Calculated properties

La2Au3Cu [Pmm2] was studied in HSEsol, where its density of states within about 0.4 eV of the Fermi level equals 0.566 states/eV per atom.
Bi<sub>Nb</sub> in cubic NbRu<sub>2</sub>Al [Fm-3m] (25% Bi doping) was studied in WC, where its density of states within about 0.4 eV of the Fermi level equals 0.160 states/eV per atom.
Within DFT-PBEsol, Rh<sub>Ru</sub> (site 1 of 2) in rhombohedral RuCu<sub>3</sub>O<sub>6</sub> [R-3] (on 1 of 4 sublattice sites) is found to have a density of states within about 0.4 eV of the Fermi level of 0.637 states/eV per atom, a spin polarisation near the Fermi level of 5.94 %, a net spin moment of the cell of 2.977 μB and a largest spin moment on one atom of 0.660 μB.
Within DFT-r2SCAN, Sn<sub>Zr</sub> (3-fold site) in trigonal ZrMoCN [P3] (on 1 of 9 sublattice sites) is found to have a density of states within about 0.4 eV of the Fermi level of 0.388 states/eV per atom.
A neutral Ti vacancy (site 2 of 2) in Ti3CrC4 [R-3m] (32-atom cell) was studied in DFT-r2SCAN, where its density of states within about 0.4 eV of the Fermi level equals 0.350 states/eV per atom, its spin polarisation near the Fermi level equals 30.46 %, its net spin moment of the cell equals 5.668 μB and its largest spin moment on one atom equals 1.758 μB.
Within DFT-PBEsol, neutral Si<sub>Ge</sub> (site 2 of 3) in orthorhombic ordered Sn<sub>0.375</sub>Si<sub>0.125</sub>Ge<sub>0.5</sub> [Amm2] (32-atom simulation cell) is found to have a density of states within about 0.4 eV of the Fermi level of 0.111 states/eV per atom.
Within DFT (LDA), Ti2CSi [P63/mmc] is found to have a density of states within about 0.4 eV of the Fermi level of 0.393 states/eV per atom.
Pt<sub>As</sub> in tetragonal Cu<sub>3</sub>AsS<sub>4</sub> [I-42m] (on 1 of 4 sublattice sites) was studied in DFT-HSE06, where its density of states within about 0.4 eV of the Fermi level equals 0.107 states/eV per atom.